Computed values

* F-substituted m-HfO2(-111), initially bare, with 0.8 O per nm² removed and 2 F added for each, 1.31 nm² cell: r2SCAN+rVV10 mean Bader charge (added F bonded to 1 Hf) -0.78 e, mean F-Hf bond length (added F bonded to 1 Hf) 2.032 Å
* restructured a-SiO2 with OH groups after adsorption of 1.4 HCl molecules per nm², 1.45 nm² cell: r2SCAN+rVV10 (remark: a rebuilt layer, which a real surface needn't reach; one patch of a glass that a learned potential made) mean Bader charge (added Cl bonded to 1 Si) -0.78 e, mean Cl-Si bond length (added Cl bonded to 1 Si) 2.025 Å
* hydroxylated anatase TiO2(001) (4.7 terminal OH nm⁻²) after exchange of 1.6 OH nm⁻² for Br, 1.28 nm² cell: r2SCAN+rVV10 (remark: a rebuilt layer, which a real surface needn't reach) mean Bader charge (added Br bonded to 2 Ti) -0.61 e, mean Br-Ti bond length (added Br bonded to 2 Ti) 2.639 Å
* HCl-treated ZnO(10-10) (wurtzite, bare before treatment, 0.7 molecules adsorbed per nm²), 1.34 nm² cell: r2SCAN+rVV10 mean Bader charge (added Cl bonded to 2 Zn) -0.63 e, mean Cl-Zn bond length (added Cl bonded to 2 Zn) 2.376 Å
* HF-exposed β-Si3N4(0001) with 6.0 NH2/nm² and 6.0 NH/nm², after 4.0 HF/nm² had adsorbed, 1.50 nm² cell: r2SCAN+rVV10 mean Bader charge (added H bonded to 1 N) 0.47 e, mean H-N bond length (added H bonded to 1 N) 1.048 Å
* H-covered Ir(111) at a coverage of 15.7 H atoms/nm², starting from the clean surface, 0.76 nm² cell: r2SCAN+rVV10 mean Bader charge (added H bonded to 3 Ir, in an fcc hollow) -0.11 e, mean H-Ir bond length (added H bonded to 3 Ir, in an fcc hollow) 1.869 Å
* Si(111):H with one H on every top-layer Si atom, after uptake of 2.6 HF per nm², 1.15 nm² cell: r2SCAN+rVV10 (remark: a rebuilt layer, which a real surface needn't reach) mean Bader charge (added H bonded to 1 Si) -0.67 e, mean H-Si bond length (added H bonded to 1 Si) 1.482 Å
* AlN(10-10), with one OH on each top Al and one H on each top N, after replacing 4.3 OH per nm² by F, 0.93 nm² cell: r2SCAN+rVV10 (remark: the starting surface has a lower form) mean Bader charge (added F bonded to 1 Al) -0.89 e, mean F-Al bond length (added F bonded to 1 Al) 1.668 Å
* initially clean bixbyite In2O3(111) with 6.8 adsorbed H atoms per nm², 1.78 nm² cell: r2SCAN+rVV10 (remark: a rebuilt layer, which a real surface needn't reach; electrons probably enter the slab's conduction band, so it's sensitive to the cell and method) mean Bader charge (added H bonded to 1 O) 0.58 e, mean H-O bond length (added H bonded to 1 O) 0.965 Å
* initially bare α-Al2O3(0001), after replacing 5.1 O per nm² by 2 Cl each, 1.37 nm² cell: r2SCAN+rVV10 (remark: a rebuilt layer, which a real surface needn't reach) mean Bader charge (added Cl bonded to 1 Al) -0.82 e, mean Cl-Al bond length (added Cl bonded to 1 Al) 2.090 Å
* initially bare TiN(100) in which 1.4 N per nm² have been substituted by O, 0.71 nm² cell: r2SCAN+rVV10 mean Bader charge (added O bonded to 5 Ti) -1.44 e, mean O-Ti bond length (added O bonded to 5 Ti) 2.207 Å
* Br-covered Al(110) at a coverage of 2.2 Br atoms/nm², starting from the clean surface, 0.90 nm² cell: r2SCAN+rVV10 mean Bader charge (added Br bonded to 1 Al) -0.79 e, mean Br-Al bond length (added Br bonded to 1 Al) 2.305 Å
* reconstructed fluorinated β-Ga2O3(010) with terminal and bridging F after adsorption of 1.5 HF/nm², 1.37 nm² cell: r2SCAN+rVV10 (remark: a rebuilt layer, which a real surface needn't reach) mean Bader charge (added H bonded to 1 O) 0.68 e, mean H-O bond length (added H bonded to 1 O) 0.982 Å
* otherwise bare NiSi(010) slab (Pnma, with b the smallest lattice parameter) carrying 7.1 Cl adatoms per nm², 1.13 nm² cell: r2SCAN+rVV10 (remark: a rebuilt layer, which a real surface needn't reach; the starting surface has a lower form) mean Bader charge (added Cl bonded to 1 Si) -0.75 e, mean Cl-Si bond length (added Cl bonded to 1 Si) 2.061 Å
* Br-covered Pt(111) at a coverage of 3.7 Br atoms/nm², starting from the clean surface, 0.80 nm² cell: r2SCAN+rVV10 (remark: r2SCAN+rVV10's magnetism here may be an artefact) mean Bader charge (added Br bonded to 3 Pt, in an fcc hollow) -0.19 e, mean Br-Pt bond length (added Br bonded to 3 Pt, in an fcc hollow) 2.606 Å
* a rearranged form of bare C54-TiSi2(001), after adsorbing 7.7 Cl per nm², 1.57 nm² cell: r2SCAN+rVV10 (remark: a rebuilt layer, which a real surface needn't reach) mean Bader charge (added Cl bonded to 1 Si and 1 Ti) -0.68 e, mean Cl-Ti bond length (added Cl bonded to 1 Si and 1 Ti) 2.499 Å, mean Cl-Si bond length (added Cl bonded to 1 Si and 1 Ti) 2.323 Å
* initially bare GaN(10-10), after adsorbing 9.1 HF per nm², 0.99 nm² cell: r2SCAN+rVV10 (remark: a rebuilt layer, which a real surface needn't reach) mean Bader charge (added F bonded to 1 Ga) -0.77 e, mean F-Ga bond length (added F bonded to 1 Ga) 1.812 Å
* NiAl (110) surface, bare before adsorption, with 26.0 × 10¹⁴ F atoms/cm² adsorbed, 0.92 nm² cell: r2SCAN+rVV10 (remark: a rebuilt layer, which a real surface needn't reach) mean Bader charge (added F bonded to 2 Al) -0.90 e, mean F-Al bond length (added F bonded to 2 Al) 1.803 Å
* OH-terminated a-InGaZnO4 (rearranged) after substitution of F for 5.2 OH per nm², 1.16 nm² cell: r2SCAN+rVV10 (remark: one patch of a glass that a learned potential made) mean Bader charge (added F bonded to 1 Ga and 1 In) -0.75 e, mean F-In bond length (added F bonded to 1 Ga and 1 In) 2.148 Å, mean F-Ga bond length (added F bonded to 1 Ga and 1 In) 1.891 Å
* hydroxyl-terminated monoclinic-phase ZrO2(-111) carrying 4.5 bridging OH groups per nm², after 3.0 OH groups per nm² were each replaced by one Cl, 1.33 nm² cell: r2SCAN+rVV10 mean Bader charge (added Cl bonded to 1 Zr) -0.73 e, mean Cl-Zr bond length (added Cl bonded to 1 Zr) 2.598 Å
* I-covered Cu(111) at a coverage of 1.5 I atoms/nm², starting from the clean surface, 0.66 nm² cell: r2SCAN+rVV10 mean Bader charge (added I bonded to 3 Cu, in an hcp hollow) -0.30 e, mean I-Cu bond length (added I bonded to 3 Cu, in an hcp hollow) 2.651 Å
* initially bare Pd(110), after adsorbing 2.3 Cl per nm², 0.86 nm² cell: r2SCAN+rVV10 (remark: its electronic state is in doubt; r2SCAN+rVV10's magnetism here may be an artefact) mean Bader charge (added Cl bonded to 2 Pd) -0.45 e, mean Cl-Pd bond length (added Cl bonded to 2 Pd) 2.412 Å
* originally adsorbate-free (111) facet of bixbyite Y2O3 after an uptake of 4.6 HCl per nm², 1.94 nm² cell: r2SCAN+rVV10 (remark: a rebuilt layer, which a real surface needn't reach) mean Bader charge (added Cl bonded to 3 Y) -0.79 e, mean Cl-Y bond length (added Cl bonded to 3 Y) 2.859 Å
* MoS2 monolayer with an Cl adatom density of 11.5 nm⁻², 1.40 nm² cell: r2SCAN+rVV10 (remark: a rebuilt layer, which a real surface needn't reach) mean Bader charge (added Cl bonded to 1 Mo) -0.43 e, mean Cl-Mo bond length (added Cl bonded to 1 Mo) 2.310 Å